Computed values

KSn$_2$Cl$_5$ (I4/mcm, no. 140) (P = 2 GPa) was studied in HSE06, where its theoretical VBM–CBM gap equals 3.74 eV.

Within PBEsol, MnFe2Pd3Ni6 (Pm) (+1.5% uniaxial strain along [001], other dimensions held) is found to have a magnetization M of 1.19 Bohr magnetons per atom.

Ta$_2$NbTe$_6$ (Cm, no. 8) ((100) plane strained biaxially by -0.75%) was studied in PBE+D3(BJ), where its cell volume per atom equals 24.9 Å3/atom.

Within PBE, Cs$_4$BiNbBr$_{12}$ (R$\bar{3}$m, no. 166) (remark: doubtful) is found to have an electron effective mass of 3.72 m₀.

Within PBEsol, LaAlO$_3$ (lanthanum aluminium oxide) (P3m1, no. 156) is found to have a formation energy per atom of -2.79 eV per atom. As measured, La2Al2O6 (R-3c) has a formation enthalpy of -3588 kJ/mol (298 K).

ordered Sn$_{0.2}$Si$_{0.8}$ (C2/m, no. 12) was studied in HSE06@PBE, where its theoretical VBM–CBM gap equals 0.81 eV.

In$_3$AlSb$_3$As (Pm, no. 6) (uniaxial [010] strain of +2.4%) was studied in PBE+D3(BJ), where its strain energy equals 3.056 meV per atom and its σ$_{uniaxial}$ (tensile > 0) equals 1.212 GPa.

Within PET-OMAD-S (machine-learned potential), AuAg$_2$Sn (Pmm2, no. 25) ((010) plane strained biaxially by -0.8%) is found to have a strain energy of 0.673 meV per atom and a ⟨σ$_∥$⟩ (tension positive) of -0.745 GPa.